When a neutral vacancy on the iron sublattice (next to 7 Co and 1 Fe) in Fe3Co4 (R-3m) (28-atom cell) is calculated with r2SCAN, the N(E) within ~0.4 eV of E_F is 0.528 states/eV per atom, the DOS spin polarization near E_F is -51.49 %, the total spin moment m_s of the cell is 60.02 Bohr magnetons and the highest spin magnetic moment among all atomic sites is 2.965 Bohr magnetons. We ran r2SCAN on Ru7Co (P-6m2) and found that its N(E) within ~0.4 eV of E_F is 0.853 states/eV per atom, its DOS spin polarization near E_F is -5.17 % and its highest spin magnetic moment among all atomic sites is 1.784 Bohr magnetons. We ran PBEsol on Cd substituting for Ag in Pt3Ag (I4/mmm) (1 in 8) and found that its N(E) within ~0.4 eV of E_F is 1.066 states/eV per atom. We ran r²SCAN-L on Pt2CuAl (I4/mmm) and found that its N(E) within ~0.4 eV of E_F is 0.250 states/eV per atom. When Ti3V2CN4 (I4mm) is calculated with MGGAC, the N(E) within ~0.4 eV of E_F is 0.483 states/eV per atom. When a neutral C interstitial in Ba2MgCu3As4 (P-4m2) (30-atom cell) is calculated with HSE06, the N(E) within ~0.4 eV of E_F is 0.209 states/eV per atom. We ran HSE06 on Nb substituting for Ta in Ta4AlSi (P4/mcc) (1 in 16) and found that its N(E) within ~0.4 eV of E_F is 0.446 states/eV per atom. When a zinc atom occupying an indium lattice site in Ti4InSnC2 (P-6m2) (1 in 4) is calculated with r2SCAN, the N(E) within ~0.4 eV of E_F is 0.391 states/eV per atom. We ran r2SCAN on a neutral vacancy on the cobalt sublattice in NbRhCo4 (F-43m) (24-atom cell) and found that its N(E) within ~0.4 eV of E_F is 0.947 states/eV per atom, its DOS spin polarization near E_F is -53.23 %, its total spin moment m_s of the cell is 26.25 Bohr magnetons and its highest spin magnetic moment among all atomic sites is 1.890 Bohr magnetons. When a silver atom occupying a ruthenium lattice site in RuZnSn4 (I4/mcm) (1 in 4) is calculated with PBEsol, the N(E) within ~0.4 eV of E_F is 0.424 states/eV per atom. We ran PBEsol on a silicon atom occupying a gallium lattice site (6-fold site) in Ca3Cu2Ga9 (Immm) (2.78% Si) and found that its N(E) within ~0.4 eV of E_F is 0.297 states/eV per atom. When a neutral vacancy on the copper sublattice in Ir7Cu (Fm-3m) (32-atom cell) is calculated with r2SCAN, the N(E) within ~0.4 eV of E_F is 1.111 states/eV per atom.